We ran r²SCAN on the Ba-Sr-Au compound Ba₂SrAu₂ in P4/mbm, #127 and found that its plasma frequency is 2.36 eV, its root mean square (RMS) electron velocity on the Fermi surface is 3.51 ×10⁵ m/s, its ρλ is 32.8 ×10⁻¹⁶ Ω m², its lowest Drude plasma frequency is 2.28 eV, its maximum plasma frequency is 2.51 eV and its figure of merit ρλ along the optimal transport axis is 30.9 ×10⁻¹⁶ Ω m².
When Cs2Mn(SeO4)2·6H2O in P21/c is calculated with r2SCAN+U, the energy above the convex hull is 0.0 meV atom⁻¹ and the density is 3.03 g/cc. In experiments on it, the density is 3.008 g/cm³ (single crystal, 293 K).